First-principles data

compound & space group & system & theory & phonon frequency at which cumulative κ$_{lat}$ reaches 50% of the total [1/cm] & phonon frequency at which cumulative κ$_{lat}$ reaches 90% of the total [1/cm] \\
\hline
MoV$_3$S$_8$ & Cm & at 600 K & r²SCAN+rVV10 & 104 & 207 \\